As_Si defect coordinated to 3 Ge and 1 Si at site 1 in plane 3 of Si$_{0.5}$Ge$_{0.5}$/a-Ti$_{0.50}$(Si,Ge)0.50 junction sample 7
functional: r²SCAN (VASP, relaxed, force limit: 0.01)
segregation energy from the bulk: -0.566 eV
shift of the electron barrier: -0.868 eV
volume added by the dopant: 3.25 Å³

Se in a void on the film side of the a-Ti$_{0.50}$(Si,Ge)0.50/Si$_{0.5}$Ge$_{0.5}$ interface (sample 19, site 1, coordinated by 1 Ti, 3 Ge and 3 Si)
functional: r²SCAN (VASP, relaxed)
segregation energy from the bulk: -2.08 eV
shift of the electron barrier: 2.51e-05 eV
volume added by the dopant: 12.6 Å³

Si-site Sn impurity in the amorphous overlayer of Ti$_{0.33}$(Si,Ge)0.67/Si$_{0.5}$Ge$_{0.5}$ contact sample #3 (site #10, neighbors Ti ×5, Ge ×2, Si ×2)
functional: PET-MAD (a learned potential, unrelaxed)
segregation energy from the bulk: 1.09 eV

Ga impurity with 2 germanium and 2 silicon neighbors in a cavity of the amorphous Ti$_{0.50}$(Si,Ge)0.50 overlayer contacting the Si$_{0.5}$Ge$_{0.5}$ substrate (site 3 of sample 11)
functional: r²SCAN (VASP, relaxed)
segregation energy from the bulk: -0.0887 eV
shift of the electron barrier: -0.0336 eV
volume added by the dopant: 0.0137 Å³

carbon impurity occupying silicon site 1 in plane 4, surrounded by 4 Si, at an amorphous Ti$_{0.50}$Si$_{0.50}$ contact on silicon (wide sample 5)
functional: r²SCAN (VASP, relaxed, cutoff ev: 450)
segregation energy from the bulk: -0.293 eV
shift of the electron barrier: 0.00861 eV
volume added by the dopant: -15.6 Å³

a-Co$_{0.50}$Si$_{0.50}$/Si interface model 1 with P_Si in plane 4 (site 2, 4 Si in the first shell)
functional: r²SCAN (VASP, relaxed)
segregation energy from the bulk: -0.613 eV
shift of the electron barrier: -0.568 eV
volume added by the dopant: -1.22 Å³

tin interstitial at site 2 (1 Mo and 7 Si neighbours) in an amorphous Mo$_{0.33}$Si$_{0.67}$ contact layer on silicon (sample 3)
functional: PET-MAD (a learned potential, unrelaxed)
segregation energy from the bulk: 0.731 eV

Ge-site Sb impurity in an a-Ti$_{0.33}$(Si,Ge)0.67 film contacting Si$_{0.5}$Ge$_{0.5}$ (site 3 of sample 1, coordination shell of 2 Ti and 3 Ge)
functional: r²SCAN (VASP, relaxed)
segregation energy from the bulk: -0.999 eV
shift of the electron barrier: -0.155 eV
volume added by the dopant: 7.57 Å³